At the CCSD(T)//ωB97X-D3(BJ) level, LaCl(g) + e⁻ → La(g) + Cl⁻(g) (remark: not checked against measurements; includes a large, rough spin-orbit shift; a ground state's spin is unsure; spin-contaminated; an atom's spin-orbit lowering may be too small) shows a 0 K thermochemical threshold energy of 1.47 eV.
At the ωB97M-V//ωB97X-D3(BJ) level, the reaction B(SiH$_{3}$)Cl$_{2}$(g) + e⁻ → B(SiH$_{3}$)Cl⁺(g) + Cl⁻(g) + e⁻ (remark: not checked against measurements) shows a 0 K thermochemical threshold energy of 8.28 eV.